With HSE06, we obtain for C15b MgCu₄Sn (after r2SCAN structural relaxation) a ρ₀λ figure of merit in the constant-mean-free-path approximation of 24.0 ×10⁻¹⁶ Ω m².
With r2SCAN, we obtain for ZrNiAl in P6̄2m (after r2SCAN structural relaxation) a (ρ₀λ)_a, constant mean free path of 103 ×10⁻¹⁶ Ω m², a resistivity–mean free path product for transport along c, constant-λ approximation of 9.29 ×10⁻¹⁶ Ω m² and a ρ·λ (constant-MFP model, with ρ taken as 3/Tr σ) of 23.6 ×10⁻¹⁶ Ω m².
With HSE06, we obtain for Rh₂Ge in Pnma (r2SCAN-optimized geometry with lattice parameters b < a < c) a (ρ₀λ)_a, constant mean free path of 18.7 ×10⁻¹⁶ Ω m², a (ρ₀λ)_b, constant mean free path of 17.0 ×10⁻¹⁶ Ω m², a resistivity–mean free path product for transport along c, constant-λ approximation of 15.8 ×10⁻¹⁶ Ω m² and a ρ·λ (constant-MFP model, with ρ taken as 3/Tr σ) of 17.1 ×10⁻¹⁶ Ω m².
With PBEsol, we obtain for LaAl in Cmcm (r²SCAN geometry, cell setting with c < b < a) a (ρ₀λ)_a, constant mean free path of 50.1 ×10⁻¹⁶ Ω m², a (ρ₀λ)_b, constant mean free path of 34.5 ×10⁻¹⁶ Ω m², a resistivity–mean free path product for transport along c, constant-λ approximation of 24.2 ×10⁻¹⁶ Ω m² and a ρ·λ (constant-MFP model, with ρ taken as 3/Tr σ) of 33.2 ×10⁻¹⁶ Ω m².
With PBEsol, we obtain for La4MgIr in F-43m (r2SCAN structure) a ρ₀λ figure of merit in the constant-mean-free-path approximation of 42.5 ×10⁻¹⁶ Ω m².
Calculations on L12 Al3Zr in Pm-3m with TASK (remark: not checked against measurements) yield a ρ₀λ figure of merit in the constant-mean-free-path approximation of 10.2 ×10⁻¹⁶ Ω m².
Calculations on KAu₄In₂ in I4/mcm (after r2SCAN structural relaxation) with HSE06 yield a (ρ₀λ)_a, constant mean free path of 28.8 ×10⁻¹⁶ Ω m², a resistivity–mean free path product for transport along c, constant-λ approximation of 10.6 ×10⁻¹⁶ Ω m² and a ρ·λ (constant-MFP model, with ρ taken as 3/Tr σ) of 18.3 ×10⁻¹⁶ Ω m².
With r2SCAN, we obtain for LaNi₅P₃ in Cmcm (r²SCAN geometry, a < c < b setting) a (ρ₀λ)_a, constant mean free path of 14.5 ×10⁻¹⁶ Ω m², a (ρ₀λ)_b, constant mean free path of 21.2 ×10⁻¹⁶ Ω m², a resistivity–mean free path product for transport along c, constant-λ approximation of 19.5 ×10⁻¹⁶ Ω m² and a ρ·λ (constant-MFP model, with ρ taken as 3/Tr σ) of 17.9 ×10⁻¹⁶ Ω m².